DFT results

crystal, case, theory, remark, result
Σ7 (41-50)[0001] symmetric tilt grain boundary in hcp Zr, -, LAK + Landauer transport, the same calculation in r2SCAN missed its lab check; may include another fault beside the boundary; a lower structure may exist; may depend on the cell's size; the boundary changed form in its last relaxation, specific resistance 3.06 fΩ m²; mean electron reflection probability 58.9 %; Landauer conductance per area 0.1925 ×10¹⁵ S/m²
Σ83 (735)[11-2] symmetric tilt grain boundary in rock-salt ZrN, -, LAK + Landauer transport, the same calculation in r2SCAN missed its lab check on pure metals' clean boundaries, specific resistance 1.32 fΩ m²; mean electron reflection probability 60.2 %; Landauer conductance per area 0.4559 ×10¹⁵ S/m²
(40-41) twin boundary in WC-type WC, -, r2SCAN + Landauer transport, this method missed its lab check on pure metals' clean boundaries; a lower structure may exist, specific resistance 11.3 fΩ m²; mean electron reflection probability 75.4 %; Landauer conductance per area 0.06657 ×10¹⁵ S/m²
(10-14) twin boundary of TaN with the WC structure, -, r2SCAN + Landauer transport, "this method missed its lab check on pure metals' clean boundaries; a lower structure may exist; sensitive to the cell, as the crystal has few channels", specific resistance 292 fΩ m²; mean electron reflection probability 87.6 %; Landauer conductance per area 0.003001 ×10¹⁵ S/m²
"fcc-Al(111)/rs-TaN(111)/fcc-Al(111) with an N-terminated, 7-atomic-layer TaN film", "bottom-up layer order, 16:13:16 surface meshes in the common cell, largest strain 0.5%, in-plane misorientation of close-packed rows 14° between layers 1 and 2 and 14° between layers 2 and 3, crystal axes of the two leads aligned", PBEsol + Landauer transport, the same calculation in r2SCAN missed its lab check on sharp joins of pure metals; an idealized interface; a form of nearly equal energy has another resistance; a layer is distorted or partly rebuilt; this functional has a lower form, specific resistance 8.51 fΩ m²; Landauer conductance per area 0.1089 ×10¹⁵ S/m²